formula & case & theory & shortest Sb-C distance (center to ligand) [Å] & longest Sb-C distance (center to ligand) [Å] & Sb-N distance [Å] & C-Sb-C angle [degrees] & smallest C-Sb-N angle [degrees] & largest C-Sb-N angle [degrees] \\
\hline
gaseous SbMe2(NEt2) & name: (diethylamido)dimethylantimony & ωB97X-D3(BJ) & 2.135 & 2.145 & 2.015 & 94 & 96 & 100 \\